volume diffusion of Sb in fcc Ir; DFT (PBEsol) (remark: the same calculation in r2SCAN missed its lab check); activation enthalpy of diffusion, including any defect formation enthalpy: 4.09 eV
F on O's site in amorphous Ga-Zn oxide (Ga:Zn = 1:1), at an O site originally bonded to Ga at 1.80 Å, Zn at 1.85 Å, Zn at 1.96 Å; HSE06 hybrid DFT (remark: a learned potential made the glass; not checked against measurements; one site in one model; includes a lasting rearrangement of the glass); Fermi level, counted upwards from the conduction band minimum, at which the ion takes two electrons and parts into a neutral O vacancy and a distant ion (charge +1): -0.28 eV
hexagonal La2O3, diffusion of interstitial Pt, path: the lowest for long-range travel within one plane, charge 0; DFT (PBEsol) (remark: a rival form or path lies close; not checked against measurements); ΔVm (> 0 if the migration barrier rises under compression): -3.3 Å3; ∂Em/∂ε_biax in the (001) plane, tensile strain positive: 23 meV/%; smallest signed change in migration barrier per unit tensile strain over all orientations, uniaxial stress along [100]: -35 meV/%; maximum strain derivative of the migration barrier over orientations, uniaxial stress along [100] (tensile strain positive): 41 meV/%
beta-Si3N4, H replacing N, Wyckoff 2c N site on the threefold axis, charge state -2, H displaced off the site like an interstitial next to a vacancy, without free-carrier scattering, defect density 1×10^20 cm^-3, averaged over directions; PBEsol (partly with r²SCAN force constants) + T-matrix and Boltzmann transport (remark: the same calculation in r2SCAN missed its lab check on dopants that give free carriers; the defect's scattering is probably a little low; this method makes the pure crystal's conductivity far too high; rough, as an atom is too loosely held to be harmonic); κ_lat at room temperature with boundary scattering (L = 20 nm): 16.2 W/mK; κ_lat at room temperature with boundary scattering (L = 100 nm): 30.7 W/mK; κ_lat at room temperature with boundary scattering (L = 1000 nm): 53.0 W/mK
TaSi2 (P6222), unsupported (10-10) film with a thickness of 0.37 nm, made, 5 atomic layers, symmetric Si termination, as-cut d12 = 0.66 Å to the subsurface Si layer, T = 300 K, I ∥ [1-210], atomic-sphere projection; r2SCAN meta-GGA; relative contribution of atomic layer 1 from the top (silicon) to the ballistic conductance: 10.2 %; relative contribution of atomic layer 2 from the top (silicon) to the ballistic conductance: 5.2 %; relative contribution of atomic layer 3 from the top (tantalum) to the ballistic conductance: 70.1 %; relative contribution of atomic layer 4 from the top (silicon) to the ballistic conductance: 5.3 %; relative contribution of atomic layer 5 from the top (silicon) to the ballistic conductance: 9.3 %
HCHO on acac-precovered Mo(110) (2.3 acac/nm²), 1.75 nm² cell, acac: acetylacetonate; r²SCAN+rVV10//rev-vdW-DF2 (remark: the same calculation in rev-vdW-DF2 missed its lab check on clean surfaces; the layer has a lower arrangement that the search missed; the clean surface's cell may differ in width); ΔΔE_ads vs. clean surface (positive = weaker binding): 0.21 eV
Al(N(CH3)2)2Cl adsorbed on the Al-terminated NiAl(100) surface; rev-vdW-DF2; change in zero-point energy upon adsorption: 0.05 eV; ΔΦ (after minus before adsorption) at one adsorbate per 1.0 nm²: -0.15 eV; highest harmonic vibrational frequency of the adsorbate: 2993 1/cm
amorphous oxide of In and Ga in the atomic ratio 1:1, O atom (bonded to 2 Ga at 1.77 to 1.79 Å), non-defective cell, melt-quench realization 8; LAK on r²SCAN geometries (remark: such values missed their lab check; a learned potential made the glass); ¹⁷O QCC (C_Q): -5.15 MHz